MnMg₂Cl₆ (C2/m), free-standing 2D crystal, 2 layers
functional: r2SCAN+rVV10
m_h* (harmonic average over directions): 1.414 mₑ
maximum local spin moment: 4.561 μB

SnCdHg2Se4 (I-42m)
functional: HLE16
m_h* (harmonic average over directions): 1.082 mₑ